* In2GaAs2Sc3N8 (space group Pm): PBEsol mean density of states in a window of roughly ±0.4 eV centred on EF 0.078 states/eV per atom
* NbWCrN3 (space group P3m1), Sb_Nb center (site 1 of 2), doped with 25% antimony: PBE mean density of states in a window of roughly ±0.4 eV centred on EF 0.483 states/eV per atom, spin polarization near the Fermi level 18.34 %, total spin moment ms of the cell 6.012 Bohr magnetons, maximum local spin moment 1.929 Bohr magnetons
* IrPt2Ni5Si8 (space group Pm): LDA mean density of states in a window of roughly ±0.4 eV centred on EF 0.263 states/eV per atom
* TaNb2N3 (space group P-6m2), C_N center (next to 3 Nb and 3 Ta), doped with 8.33% carbon: PBE (remark: doubtful) mean density of states in a window of roughly ±0.4 eV centred on EF 0.204 states/eV per atom
* C15 Laves phase BaRh2, neutral V_Ba center, 24-atom host supercell: PBEsol (remark: doubtful: the average over energy may be far from the value at the Fermi level itself, and can even change the other way) mean density of states in a window of roughly ±0.4 eV centred on EF 1.538 states/eV per atom
* Hf2CN (space group R-3m), neutral Hf vacancy (next to 6 C), 32-atom cell: r2SCAN mean density of states in a window of roughly ±0.4 eV centred on EF 0.165 states/eV per atom
* ordered NiGe0.25Si0.75 (space group R3): PBE mean density of states in a window of roughly ±0.4 eV centred on EF 0.416 states/eV per atom
* CoNi3Si8 (space group Pmmm), neutral Co-on-Ni antisite (site 2 of 2), 24-atom cell: LDA mean density of states in a window of roughly ±0.4 eV centred on EF 0.182 states/eV per atom
* Hf2Ta3C5 (space group C2/m), neutral V_C center (site 1 of 3), 30-atom host supercell: PBE mean density of states in a window of roughly ±0.4 eV centred on EF 0.274 states/eV per atom
* PdPtGe (space group Cm), As_Ge center (next to 4 Pd and 5 Pt), 1 out of 9: optB88-vdW mean density of states in a window of roughly ±0.4 eV centred on EF 0.220 states/eV per atom
* NiO (space group Fm-3m), Al_Ni center, doped with 25% aluminum: PBEsol (remark: not the ground state) mean density of states in a window of roughly ±0.4 eV centred on EF 0.691 states/eV per atom
* IrO2 (space group P42/mnm), N_O center, 1 out of 16: PBEsol mean density of states in a window of roughly ±0.4 eV centred on EF 0.438 states/eV per atom
* NbTi3Si4 (space group Pmmm), neutral V_Si center (site 2 of 2), 32-atom host supercell: PBEsol mean density of states in a window of roughly ±0.4 eV centred on EF 0.662 states/eV per atom
* LaRu2Cd2B (space group P4/mmm): r2SCAN mean density of states in a window of roughly ±0.4 eV centred on EF 0.632 states/eV per atom
* Ge2Si5C5 (space group Cm): optB88-vdW mean density of states in a window of roughly ±0.4 eV centred on EF 0.134 states/eV per atom
* hcp Ag (space group P63/mmc), neutral Ag_i center, 36-atom host supercell: r2SCAN+rVV10 (remark: doubtful: the k-mesh, or the interpolation on it, may be too coarse) mean density of states in a window of roughly ±0.4 eV centred on EF 0.246 states/eV per atom
* Ba2LaCu3O6 (space group P4/mmm), neutral V_Ba center, 24-atom host supercell: AM05 mean density of states in a window of roughly ±0.4 eV centred on EF 0.520 states/eV per atom
* Hf2Sn2S3Te3Se2 (space group Pm): PBE+D3(BJ) mean density of states in a window of roughly ±0.4 eV centred on EF 0.244 states/eV per atom, mixing energy relative to Hf2Sn2S3Se5 and Hf2Sn2S3Te5 in the Pm structure 5.917 meV atom⁻¹
* orthorhombic Mo2C: PBEsol mean density of states in a window of roughly ±0.4 eV centred on EF 0.556 states/eV per atom
* NiSbS (space group P213), Cl_S center, 1 out of 8: PBEsol mean density of states in a window of roughly ±0.4 eV centred on EF 0.419 states/eV per atom
* HfTa2Mo2WC6 (space group Pm): LDA (VWN) mean density of states in a window of roughly ±0.4 eV centred on EF 0.393 states/eV per atom
* TaNbC (space group P3m1), Pb substituting for Ta, 11.1% Pb: LAK mean density of states in a window of roughly ±0.4 eV centred on EF 0.282 states/eV per atom
* ordered Ga0.8Al0.2Bi (space group Cm), Si_Ga center (site 1 of 2), 1 out of 12: r2SCAN mean density of states in a window of roughly ±0.4 eV centred on EF 0.115 states/eV per atom
* Ti5NbN6 (space group P-3m1), Zr_Nb center, 1 out of 4: r2SCAN mean density of states in a window of roughly ±0.4 eV centred on EF 0.412 states/eV per atom
* Re3MoS5Se3 (space group Pm): BLYP mean density of states in a window of roughly ±0.4 eV centred on EF 0.364 states/eV per atom
* cubic TiH2, neutral C_i center, 48-atom host supercell: r2SCAN+rVV10 mean density of states in a window of roughly ±0.4 eV centred on EF 0.438 states/eV per atom
* B2 MgTl (space group Pm-3m), Sn_Tl center, doped with 25% tin: PBE+D3 mean density of states in a window of roughly ±0.4 eV centred on EF 0.427 states/eV per atom
* TiNbB4 (space group P-3m1), neutral Nb-on-Ti antisite, 54-atom cell: PBEsol mean density of states in a window of roughly ±0.4 eV centred on EF 0.255 states/eV per atom
* HfTa2Nb2C5 (space group Cm), neutral V_C center (next to 3 Nb and 3 Ta), 30-atom host supercell: PBE (remark: doubtful: the average over energy may be far from the value at the Fermi level itself, and can even change the other way) mean density of states in a window of roughly ±0.4 eV centred on EF 0.298 states/eV per atom
* Ti2NbAl9 (space group P-1): r2SCAN mean density of states in a window of roughly ±0.4 eV centred on EF 0.337 states/eV per atom
* BeGePAs (space group R3m), S_As center, doped with 25% sulfur: PBEsol mean density of states in a window of roughly ±0.4 eV centred on EF 0.148 states/eV per atom
* ordered Ge0.875Si0.125 (space group R3), neutral V_Ge center (site 2 of 3), 32-atom host supercell: PBEsol mean density of states in a window of roughly ±0.4 eV centred on EF 0.223 states/eV per atom